DFT results

| formula | case | theory | remark | result |
|---|---|---|---|---|
| amorphous HfO2 with 6.7 F per nm² | O atom (in CHO2; bonded to C, and to Hf of the surface; one of 2 alike) of reacted HCOOH (split into CHO2 (on Hf) and H (on O)), coverage 0.84 per nm² | r2SCAN+rVV10 | one small patch, and a learned potential made the glass; the surface is metastable, as it has a lower form; other products may be lower | interatomic distance between bonded O and C atoms 1.25 Å; adsorbate–substrate bond distance d(O–Hf) 2.63 Å; vertical position with respect to the top non-H surface atom prior to adsorption -2.1 Å |
| antimonselite (diantimony triselenide) | Cl_i | r2SCAN+rVV10 with HSE06 band edges | a lower state may be missing; a further charge may be stable | lowest stable defect charge state -1 e |
| N_C + H near the 4H-SiC/SiO2 interface (polar faces) | 3.9 Å into the 4H-SiC from interface 1, the Si face, (0001), of 4H-SiC against SiO2 | HISS | one site in one model; a metastable level in HSE06; the passivant doesn't stay bonded at the defect; the same calculation in HSE06 missed its lab check | thermodynamic charge-state transition energy (+1/0) measured from the valence band top of 4H-SiC 0.88 eV |
| C-doped GaP (F-43m, 3.9×10²⁰ cm⁻³, 1.56% of Ga sites substituted) | periodic array of neutral dopants, at the undoped r2SCAN lattice, no spin-orbit coupling | r2SCAN meta-GGA | not checked against measurements | shift of the valence band maximum on doping, referenced to the host atomic cores -0.012 eV; Bloch spectral weight of the VB edge 98 %; carbon character of the valence band edge 0.2 %; CBM shift upon doping, with host-core alignment -0.047 eV; spectral weight retained by the conduction band edge 66 %; C contribution to the conduction band minimum 4.4 % |
| amorphous Ga2O3 | O atom (bonded to 3 Ga; 3.65 Å from the defect) at an O vacancy holding two H (charge 0; as two H on metals; the missing O was bonded to 3 Ga; nearest metals Ga at 1.9 Å, Ga at 2.2 Å, Ga at 2.6 Å, Ga at 2.7 Å and Ga at 2.9 Å) | r2SCAN meta-GGA | such values missed their lab check; a learned potential made the glass | electric quadrupole coupling constant C_Q of the O-17 nucleus 4.82 MHz; EFG asymmetry parameter η 0.54 |
| Os_1 on Rh(111) | - | GGA-PBEsol | functionals disagree on its spin | adatom–Rh bond length (shortest) at the lowest-barrier diffusion transition state 2.30 Å; Δz from the clean surface's topmost atom, at the saddle point of the hop with the lowest activation energy 1.75 Å; Bader charge at the saddle point of the lowest-barrier hop 0.09 e; abs(m_s) of the adatom from Hirshfeld partitioning, saddle point of the lowest-barrier hop 1.30 Bohr magnetons |
| aqueous reaction step SiF3(SiH(SiH3)2) + H2O2 → SiF3(OSiH(SiH3)2) + H2O | undissociated molecules at 1 mol/L in pure water, no explicit solvent | ωB97M-V/C-PCM//B3LYP-D4 | checked against only a few measurements | free energy of reaction ΔG_r (T = 25 °C) -512.6 kJ/mol |
| the intermediate in the aqueous cleavage of the Ti-N bond of TiF3-NHTi(OH)3 (a cluster model of the oxidised surface of a nitride of Ti) by HF2⁻ | 3 further explicit waters, etchant at 1 mol/L, a path on which the metal first binds the new group; at this point: with the bond whole and a new group other than water on the metal | ωB97M-V/SMD//B3LYP-D4 | - | Ti–N(leaving group) Wiberg bond index 0.48; IAO net charge q(Ti) of the central atom 1.63 e; leaving-nitrogen IAO charge -0.96 e; WBI(Ti–O, new bond) 0.43 |